Calculated properties

Mg2Al3InTe8 in Pm
functional: HSE06
average bond length from Al to its 4 closest atoms: 2.661 Å
average bond length from In to its 4 closest atoms: 2.808 Å

Al6P5As in C2, #5
functional: HSE06
average bond length from Al to its 4 closest atoms: 2.386 Å

GaAl4InP3Sb3 in Pm, #6
functional: r2SCAN
average bond length from Al to its 4 closest atoms: 2.520 Å
average bond length from In to its 4 closest atoms: 2.625 Å

AuCuAlInTe4 in C2
functional: r2SCAN
average bond length from Al to its 4 closest atoms: 2.654 Å

Ga4Al5InP4Sb6 in Cm
functional: r2SCAN
average bond length from Al to its 4 closest atoms: 2.555 Å
average bond length from In to its 4 closest atoms: 2.734 Å

intermetallic Ba3Al2Bi4 in C2/m, #12
functional: r2SCAN
average bond length from Al to its 4 closest atoms: 2.857 Å

InAlGaBP4 in Pm, #6
functional: HSE06
average bond length from Al to its 4 closest atoms: 2.364 Å
average bond length from Ga to its 4 closest atoms: 2.366 Å